Simulation summary

When the NbScN2 (10-10) surface [P63/mmc] is calculated with r2SCAN meta-GGA, the surface energy is 2.4 J/m².

We ran BSE on r²SCAN on Rb2CN2 [C2/m] and found that its linear dichroism of the C K edge is 18.90 Mb and its depth of the C K edge's first peak under the conduction band by the Bethe-Salpeter equation is 2.8 eV.

We ran r²SCAN+rVV10 on ZnBeSi2P4 [I-4] and found that its volume is 18 Å³ per atom.

We ran r2SCAN meta-GGA on CuAl2-type Sn2Fe and found that its ratio of the second-greatest to the greatest of the three principal plasma energies is 1, its share of sunlight that a flat surface absorbs is 37 %, its transmittance of daylight through a film 10 nm thick is 9 %, its plasmonic quality −ε1/ε2 at 633 nm is 0.00, its reflectance at 633 nm is 63 % and its contrast of the reflectance between polarisations at 633 nm is 1 points.

We ran a thermal average over PBEsol's bands (fitted to HSE06's) on BaRb2Br4 [I-42d] and found that its electrons' conductivity mass on HSE06's bands is 0.336 mₑ.

We ran r²SCAN+rVV10 on the Bi2InTe (310) surface [P4/mmm] and found that its surface energy is 0.4 J/m².

When the ScGeTe4 (001) surface [P-1] is calculated with r²SCAN+D4, the surface energy is 0.1 J/m².

We ran r²SCANh on Mo3Rb2O10 [C2/c] (remark: without LO-TO splitting) and found that its highest zone-center phonon frequency is 1009 cm⁻¹.